First-principles data

[PBEsol] Al3Sc (Pm-3m), In substituting for Sc (remark: not checked against measurements): formation energy relative to that of In's most stable site (extreme Al-rich limit, where a native defect costs no energy) = 0.45 eV, formation energy relative to that of In's most stable site (extreme Sc-rich limit, where a native defect costs no energy) = 3.83 eV, formation energy relative to that of In's most stable site (chemical potentials midway between their two extremes) = 2.14 eV
[RPBE] CoSi2 (Fm-3m), In on Co's site (remark: not checked against measurements): formation energy relative to that of In's most stable site (extreme Co-rich limit, where a native defect costs no energy) = 1.57 eV, formation energy relative to that of In's most stable site (extreme Si-rich limit, where a native defect costs no energy) = 0.21 eV, formation energy relative to that of In's most stable site (chemical potentials midway between their two extremes) = 0.89 eV